{"formula": "TiB2", "sg": "P6/mmm, #191", "case": "In_i migration", "xc": "optB86b-vdW on r²SCAN geometries", "remark": "not checked against measurements", "migration barrier (within the (001) plane) [eV]": 3.43, "upper bound on the migration barrier (in all three dimensions) [eV]": 3.74, "energy of the true interstitial above the lowest form, where it takes a host atom's site [eV]": 3.14, "migration barrier as a true interstitial, never resting on a host atom's site [eV]": 0.28}
{"formula": "Co", "sg": "Fm-3m, #225", "case": "A-type step on the (111) surface, unreconstructed monolayer-high step modeled by a (223) vicinal slab with 9.9 Å terraces, at the Co site having 10 neighbors within a radius of 2.94 Å", "xc": "DFT-PBEsol", "outward displacement from the bulk site (normal to the vicinal surface) [Å]": 0.05, "mean change in its bond lengths from the bulk [%]": 0.0, "centre of its occupied d states (relative to the Fermi level) [eV]": -2.15, "atomic magnetic moment [μB]": 1.70}
{"formula": "bare GaSb(110) surface", "case": "reaction Sb(CH3)3(g) → Sb(CH3)2* + CH3* (dissociative adsorption; Sb(CH3)2 goes to the Sb atom and CH3 to the Ga atom) at two bonded surface atoms (bare Ga and bare Sb), periodic surface cell, 1.58 nm²", "xc": "r²SCAN+rVV10", "remark": "this method missed its lab check on barriers; a higher saddle may lie on the way", "activation barrier (from the adsorbed state) [eV]": 1.90, "transition-state energy (relative to the separated reactants) [eV]": 0.82, "reverse barrier [eV]": 2.17}
{"formula": "Si(100)-(2×1):H,OH with one of each on every dimer and all OH along the same edge of the row", "case": "C atom (in a molecule with no bond to the surface; bonded to 2 H, N and C; one of 3 alike) of intact adsorbed NEt3, areal coverage of 0.85 per square nanometer", "xc": "r²SCAN ΔSCF on r²SCAN+rVV10 geometries", "remark": "the surface is metastable, as it has a lower form", "core-level C 1s binding energy (from the vacuum level of the adsorbate-free surface, calibrated to one measured line) [eV]": 290.49}